compound & symmetry & theory & result \\
\hline
ScGeNbO$_6$ & P4$_2$nm & r2SCAN & shortest Ge–O distance 1.89 Å; shortest Nb–O distance 1.94 Å; shortest Sc–O distance 2.07 Å \\
Ba$_3$P$_4$O$_{13}$ (barium tetraphosphate) & P1 & r2SCAN & shortest P–O distance 1.49 Å; shortest Ba–O distance 2.68 Å \\
Nb2Ni9Ag & P4/mmm & r2SCAN & shortest Nb–Ni distance 2.49 Å; NN Ni–Ni separation 2.54 Å; shortest Ni–Ag distance 2.57 Å \\
LaGaGe2 & P-3m1 & r2SCAN & NN Ge–Ge separation 2.55 Å; shortest Ga–Ge distance 2.56 Å; shortest La–Ge distance 3.18 Å \\
Li$_2$CeSbS$_4$ & Imma & r2SCAN & shortest Li–S distance 2.74 Å; shortest Sb–S distance 2.77 Å; shortest Ce–S distance 2.83 Å \\
Tl$_2$MoI$_6$ & R-3 & r2SCAN+U+rVV10 & shortest Mo–I distance 2.82 Å; shortest Tl–I distance 3.34 Å \\
Sr$_4$NpN$_4$ & C2/m & r2SCAN+rVV10 & shortest Np–N distance 2.00 Å; shortest Sr–N distance 2.52 Å \\
La$_3$O$_2$F$_5$ & Pnma & r2SCAN & shortest La–O distance 2.35 Å; shortest La–F distance 2.38 Å \\